| formula | system | functional | remark | d_TS(Ti-Cl), breaking bond [Å] | total net Bader charge of the adsorbed species in the TS geometry [e] | ZPE correction to the forward barrier [eV] |
|---|---|---|---|---|---|---|
| the reaction Ti(N(CH3)2)2Cl2* → Ti(N(CH3)2)2Cl* + Cl* on Si-terminated C54-TiSi2(111) precovered with 3.7 N(CH3)2 per nm² | 1.36 nm² cell | rev-vdW-DF2 | the saddle has no imaginary mode on a rigid slab; the surface itself rearranges; the layer rearranges into a higher form than its reference, and a lower one may exist | 3.37 | -0.38 | 0.01 |